First-principles data

We ran DFT-HSE06 on BaLa2ZnS5 (space group I4/mcm) and found that its theoretical band gap is 2.33 eV.

When Mg4NiO5 (space group R-3m) (temperature: 300) is calculated with r2SCAN+U (remark: without scattering by spins), the lattice thermal conductivity in its best direction at 300 K by the Boltzmann equation in r2SCAN+U is 28.39 W/(m K), the mean lattice thermal conductivity with one isotope of each element at 300 K by the Boltzmann equation in r2SCAN+U is 26.08 W/(m K), the lattice thermal conductivity along a at 300 K by the Boltzmann equation in r2SCAN+U is 28.39 W/(m K), the lattice thermal conductivity along b at 300 K by the Boltzmann equation in r2SCAN+U is 28.39 W/(m K) and the lattice thermal conductivity along c at 300 K by the Boltzmann equation in r2SCAN+U is 15.61 W/(m K).

We ran DD-r2SCANH on Mg3N2 (space group Pbcn) and found that its excess of the least direct gap over the band gap by DD-r2SCANH is 0.00 eV.

When CuCdPtTiO<sub>6</sub> (space group P222<sub>1</sub>) is calculated with r2SCAN+rVV10, the bulk modulus is 187 GPa.